Computed values

amorphous Al<sub>2</sub>O<sub>3</sub> with 7.2 OH/nm², (dimethylamino)dimethyl(3,3,3-trifluoropropyl)silane adsorbed, 1.11 nm² slab cell, gas phase at 10 Pa; transition-state theory on r2SCAN+rVV10 (remark: not checked against measurements; one patch of a glass that a learned potential made; the slab has a lower form); common logarithm of the fraction of sites occupied by the intact molecule at equilibrium at 250 °C, disregarding reactions -4.3
α-cristobalite SiO2(101) with 4.9 NH2 per nm², band of the Si-N stretch of NH2 bonded to Hf and Si (mixed with the motion of the slab's own bonds; 2 modes per cell) at the reacting site after the step N-H* + HfCl4 → N-HfCl3* + HCl, 1.6 nm² cell; HSE06-D3(BJ) (remark: not checked against measurements; one of several forms of this termination; the product may have lower forms); infrared intensity I<sub>⊥</sub> (per cell, field perpendicular to the surface plane) 76 km/mol